{"compound": "tetragonal aluminium tantalate", "space_group": "I41md", "method": "r²SCAN", "Al RMS displacement per axis at 298 K [angstrom]": 0.062, "Ta RMS displacement per axis at 298 K [angstrom]": 0.056, "O RMS displacement per axis at 298 K [angstrom]": 0.066}